Calculated properties

We ran DFT (PBE) on the (001) surface of Ag2CO3 (P21/m) (9.8 Å film) (remark: doubtful: it includes the strain energy of another functional's geometry) and found that its surface energy γ is 0.31 J m-2.
We ran PET-OMat-S (machine-learned potential) on As substituting for Si in LaMn2Si2 (I4/mmm) (1 in 10) and found that its substitution energy E_sub is -0.43 eV.
We ran DFT-LDA on monoclinic Al2Ga4As3I3 (Cm) (remark: doubtful: it includes the strain energy of another functional's geometry) and found that its mixing energy relative to Ga2AsI and Al2AsI in the Cm structure is -9.949 meV per atom.
When NaCl-type caesium fluoride is calculated with HSE06@PBE, the calculated width of the largest electronic gap close to EF is 7.372 eV and the calculated energy of the lowest unoccupied state relative to the highest occupied state is 7.372 eV. In experiments on it, the band gap is 9.9 eV (rocksalt).
When the (001) surface of KI (Fm-3m) (7.2 Å film) is calculated with MACE-MPA-0 (machine-learned potential), the surface energy γ is 0.09 J m-2. As measured, it has a surface energy of 0.139 J/m² ((001) face, extrapolated to 0 K, cleavage or contact angle).
When a S substitutional on P (site 2 of 2) in orthorhombic B5P3As2 (Imm2) (1 in 9) is calculated with r2SCAN meta-GGA, the calculated width of the largest electronic gap close to EF is 1.127 eV and the calculated energy of the lowest unoccupied state relative to the highest occupied state is 0.000 eV.
We ran DFT-LDA on trigonal TiSSe (P3m1) and found that its mean density of states in a window of roughly ±0.4 eV centred on EF is 0.280 states/eV per atom.
When monoclinic Al2GaTe2S2 (Pm) is calculated with PET-OMat-S (machine-learned potential), the B0 is 24 GPa.
We ran DFT (PBE) on an In substitutional on Pt in trigonal PtSeTe (P3m1) (1 in 9) and found that its lattice parameter along the a axis is 3.961 Å, its c-axis lattice parameter is 5.413 Å, its average bond length at the dopant site (6 nearest neighbors) is 2.857 Å and its relative change in volume per atom is 3.753 %.
When ZrSn3Se7S (Cm) is calculated with r2SCAN+D3(BJ), the E_f is -0.70 eV/atom.
When monoclinic InGaP2 (Cm) is calculated with DFT (PBE) (remark: doubtful: it includes the strain energy of another functional's geometry), the E_f is -0.22 eV/atom.
When the anti-rutile dititanium nitride (001) surface (6.0 Å film) is calculated with DFT (PBE) (remark: doubtful: it includes the strain energy of another functional's geometry), the surface energy γ is 2.72 J m-2.